C14H12ClNO2 (P-1)
functional: r2SCAN+rVV10
energy offset between the first and second valence bands: 0.00 eV

C12H15NO8S (P21)
functional: r2SCAN+rVV10
energy above hull (E_hull): 269 meV atom⁻¹
cohesive energy of the solid: 4.70 eV per atom
ρ: 1.62 g/cm³

AgCa2O6Os (R3)
functional: DFT (r2SCAN)
mean atomic volume: 13.4 Å^3/atom

Na2O7S2 (P-1)
functional: DFT (r2SCAN)
elastic tensor component C45: -6.3 GPa
elastic tensor component C46: 0.0 GPa
elastic tensor component C56: 2.3 GPa